The (100) surface of CrNbS5 [P21/m] (ending in S over S and S) was studied in r2SCAN+rVV10, where its workfunction equals 5.2 eV.
Interstitial In in 2H-CuInO2 [P63/mmc] was studied in r2SCAN with HSE06 band edges (remark: further charges may be stable), where its ε(2+/+) − Ev equals 0.46 eV and its Ec − ε(2+/+) equals 1.22 eV.